Simulation summary

Formula & Space group & Theory & Remark & Magnetic moment per atom [μ_B/atom] \\
\hline
EuRhIr & Imma, No. 74 & r2SCAN & - & 2.1 \\
Li2Ni3F8 & Pmna & r2SCAN+U & the magnetic order is undecided & 0.0 \\
PdPtBr8 & I-4, No. 82 & r2SCAN+rVV10 & - & 0.0 \\
V3B2O8 & R3m, No. 160 & PBE & - & 0.0 \\
NaLaZr2O6 & Imm2 & r2SCAN & - & 0.0 \\
AuGaSe2 & Ibam, No. 72 & r2SCAN+rVV10 & - & 0.0 \\
BOF & Pnma, No. 62 & r2SCAN+rVV10 & - & 0.0 \\
Ca2FeTaO6 & P2_1/m, No. 11 & r2SCAN+U & - & 0.0 \\
Rb5Fe2O3Br5 & R-3m, No. 166 & r2SCAN+rVV10 & - & 0.0 \\
Mg2Tl & Cmcm, No. 63 & r2SCAN & - & 0.0 \\
Ba2CaAl3Ge3 & P6_3/mmc, No. 194 & r2SCAN & - & 0.0 \\
W3Ir & Pm-3n, No. 223 & r2SCAN & - & 0.0 \\
Hf3Zr3Al4 & Cmmm, No. 65 & r2SCAN & - & 0.0 \\
U2BC & C2/m, No. 12 & PBE & - & 0.0 \\
ZrBr & P-3m1, No. 164 & r2SCAN+rVV10 & the magnetic order is undecided & 0.1 \\
Rb2VO(P2O7) & Pnma, No. 62 & r2SCAN+U & the magnetic order is undecided & 0.1 \\
HfSnO4 & P2_12_12, No. 18 & r2SCANh & - & 0.0 \\
EuF2 & P6_3/mmc, No. 194 & r2SCAN & - & 2.3 \\
Re3Al & Pm-3n, No. 223 & PBE & - & 0.0 \\
TiSBr & Pmmn & r2SCAN+rVV10 & - & 0.0 \\
CuIrS3 & P3m1 & r2SCAN & - & 0.0 \\
LiBi3O6 & R-3, No. 148 & r2SCAN+D4 & - & 0.0 \\
PbFeU6O16 & Fm-3m & r2SCAN+U+rVV10 & the magnetic order is undecided & 0.2 \\
Hg4OF2 & I-42d, No. 122 & r2SCAN+rVV10 & - & 0.0 \\
Ba2BiSbO6 & R-3 & r2SCAN & - & 0.0 \\
FeBe2H6 & Fm-3m & PBE & - & 0.0 \\
Rb2WSe4 & C2/m & PBE & - & 0.0 \\
Mg2HfO4 & Fd-3m, No. 227 & r2SCAN & - & 0.0 \\
Zr2Co & I4/mcm, No. 140 & PBE & - & 0.0 \\
BaMnSb2 & I4/mmm, No. 139 & r2SCAN+rVV10 & - & 0.0 \\
LiSr2AlSi2 & Pnma & r2SCAN & - & 0.0 \\
ThMnB4 & Cmmm, No. 65 & r2SCAN & - & 0.0 \\